First-principles data

[r²SCAN] Y₂Pt₄SnGe₃ [P4̄m2, #115]: shear modulus G = 16.8 GPa, Young's modulus E = 48.2 GPa, Poisson's ratio ν = 0.43, crystallographic density D_x = 11.3 g/cc, bulk modulus (K) = 106 GPa, universal anisotropy index A^U = 9.2
[r²SCAN] Sc4GeAs3 [Pm-3m]: shear modulus G = 48.5 GPa, Young's modulus E = 123 GPa, Poisson's ratio ν = 0.27, crystallographic density D_x = 4.80 g/cc, bulk modulus (K) = 88.9 GPa, universal anisotropy index A^U = 0.91
[r²SCAN] Ba2HfTaO6 [Fm-3m]: shear modulus G = 99.0 GPa, Young's modulus E = 252 GPa, Poisson's ratio ν = 0.27, crystallographic density D_x = 8.59 g/cc, bulk modulus (K) = 183 GPa, universal anisotropy index A^U = 0.25
[r²SCAN] La3AlSi2 [Pnma]: shear modulus G = 34.7 GPa, Young's modulus E = 85.0 GPa, Poisson's ratio ν = 0.22, crystallographic density D_x = 5.10 g/cc, bulk modulus (K) = 49.1 GPa, universal anisotropy index A^U = 0.40
[r²SCAN+U] Ba₂YWO₆ [P4₂/m, #84]: shear modulus G = 67.9 GPa, Young's modulus E = 176 GPa, Poisson's ratio ν = 0.30, crystallographic density D_x = 7.15 g/cc, bulk modulus (K) = 144 GPa, universal anisotropy index A^U = 0.55
[r²SCAN] Mg₂Si₅N₈ [Cc, #9]: shear modulus G = 112 GPa, Young's modulus E = 274 GPa, Poisson's ratio ν = 0.22, crystallographic density D_x = 2.97 g/cc, bulk modulus (K) = 165 GPa, universal anisotropy index A^U = 0.05
[r²SCAN] Pd₃PtGa₄ [R3, #146]: shear modulus G = 60.4 GPa, Young's modulus E = 161 GPa, Poisson's ratio ν = 0.33, crystallographic density D_x = 11.1 g/cc, bulk modulus (K) = 157 GPa, universal anisotropy index A^U = 0.01
[r²SCAN+rVV10] HfP₂S₆ [R3, #146]: shear modulus G = 15.0 GPa, Young's modulus E = 36.6 GPa, Poisson's ratio ν = 0.22, crystallographic density D_x = 3.43 g/cc, bulk modulus (K) = 18.7 GPa, universal anisotropy index A^U = 2.6
[r²SCAN] Ca₃AgO [Pm3̄m, #221]: shear modulus G = 28.5 GPa, Young's modulus E = 72.4 GPa, Poisson's ratio ν = 0.27, crystallographic density D_x = 3.65 g/cc, bulk modulus (K) = 52.6 GPa, universal anisotropy index A^U = 0.40
[r²SCAN] HfRh₂P₂ [P3̄m1, #164]: shear modulus G = 75.3 GPa, Young's modulus E = 200 GPa, Poisson's ratio ν = 0.33, crystallographic density D_x = 9.55 g/cc, bulk modulus (K) = 192 GPa, universal anisotropy index A^U = 0.18
[r²SCAN] MgMoRh6 [P4/mmm]: shear modulus G = 133 GPa, Young's modulus E = 337 GPa, Poisson's ratio ν = 0.26, crystallographic density D_x = 10.9 g/cc, bulk modulus (K) = 237 GPa, universal anisotropy index A^U = 0.66
[r²SCAN] Ni₆AuZnN₂ [Fm3̄m, #225]: shear modulus G = 65.1 GPa, Young's modulus E = 178 GPa, Poisson's ratio ν = 0.37, crystallographic density D_x = 10 g/cc, bulk modulus (K) = 223 GPa, universal anisotropy index A^U = 0.65
[r²SCAN] Sc₃Al₄Si₂ [P6̄2m, #189]: shear modulus G = 58.2 GPa, Young's modulus E = 146 GPa, Poisson's ratio ν = 0.25, crystallographic density D_x = 3.15 g/cc, bulk modulus (K) = 97.3 GPa, universal anisotropy index A^U = 0.23
[r²SCAN+rVV10] C6H13CdNO9 [P21]: shear modulus G = 10.0 GPa, Young's modulus E = 26.9 GPa, Poisson's ratio ν = 0.34, crystallographic density D_x = 2.27 g/cc, bulk modulus (K) = 28.0 GPa, universal anisotropy index A^U = 1.1
[r²SCAN] Sc2Co2Si [Immm]: shear modulus G = 56.1 GPa, Young's modulus E = 146 GPa, Poisson's ratio ν = 0.30, crystallographic density D_x = 5.13 g/cc, bulk modulus (K) = 121 GPa, universal anisotropy index A^U = 0.70
[r²SCAN] Eu₂Au₆Al₃ [R3̄c, #167]: shear modulus G = 30.7 GPa, Young's modulus E = 83.4 GPa, Poisson's ratio ν = 0.36, crystallographic density D_x = 11.7 g/cc, bulk modulus (K) = 98.2 GPa, universal anisotropy index A^U = 0.37
[r²SCAN] CaMg₂TeO₆ [R3, #146]: shear modulus G = 71.5 GPa, Young's modulus E = 182 GPa, Poisson's ratio ν = 0.27, crystallographic density D_x = 4.45 g/cc, bulk modulus (K) = 134 GPa, universal anisotropy index A^U = 0.28
[r²SCAN] LaNiRhSbAs [P4/nmm, #129]: shear modulus G = 51.5 GPa, Young's modulus E = 135 GPa, Poisson's ratio ν = 0.31, crystallographic density D_x = 8.54 g/cc, bulk modulus (K) = 118 GPa, universal anisotropy index A^U = 0.22
[r²SCAN] CoRuSi [P4/nmm, #129]: shear modulus G = 84.3 GPa, Young's modulus E = 225 GPa, Poisson's ratio ν = 0.33, crystallographic density D_x = 8.53 g/cc, bulk modulus (K) = 227 GPa, universal anisotropy index A^U = 1.3
[r²SCAN] Hf₃IrAu₂Al₃ [P6̄2m, #189]: shear modulus G = 78.4 GPa, Young's modulus E = 203 GPa, Poisson's ratio ν = 0.29, crystallographic density D_x = 12.5 g/cc, bulk modulus (K) = 162 GPa, universal anisotropy index A^U = 0.33
[r²SCAN] TaVPt₆ [P4/mmm, #123]: shear modulus G = 114 GPa, Young's modulus E = 298 GPa, Poisson's ratio ν = 0.31, crystallographic density D_x = 19 g/cc, bulk modulus (K) = 259 GPa, universal anisotropy index A^U = 0.34
[r²SCAN] ScMgAu₄Al₂ [R3̄m, #166]: shear modulus G = 27.6 GPa, Young's modulus E = 77.0 GPa, Poisson's ratio ν = 0.39, crystallographic density D_x = 11 g/cc, bulk modulus (K) = 118 GPa, universal anisotropy index A^U = 1.2
[r²SCAN] MgRhGe2 [Cmcm]: shear modulus G = 49.9 GPa, Young's modulus E = 130 GPa, Poisson's ratio ν = 0.30, crystallographic density D_x = 6.84 g/cc, bulk modulus (K) = 108 GPa, universal anisotropy index A^U = 0.67
[r²SCAN+rVV10] PtSeS [R3̄m, #166]: shear modulus G = 27.6 GPa, Young's modulus E = 69.3 GPa, Poisson's ratio ν = 0.26, crystallographic density D_x = 8.32 g/cc, bulk modulus (K) = 30.4 GPa, universal anisotropy index A^U = 4.7